Compound & Case & Theory & Remark & Total energy minus that of the AbC AcB-stacked structure [meV per unit cell] & Distance from the top atomic plane of the lower layer to the bottom atomic plane of the upper layer [Å] \\
\hline
bilayer of BiTeBr (Br-Bi-Te from the bottom) on BiTeBr (Te-Bi-Br from the bottom) midway between AbC AcB and AbC BaC stacking & site letters run upward through the stack, cations lowercase and anions uppercase & rev-vdW-DF2 & not checked against measurements; sensitive to the choice of valence shells & 18.99 & 3.103 \\
antiparallel, AbC CbA-stacked bilayer with CdCl$_2$ over ZrSe$_2$ & stacking sequence read from the bottom up, capital letters denote anions, lattice-matched by strain & optB86b-vdW & not checked against measurements; sensitive to the choice of valence shells & 67.38 & 3.622 \\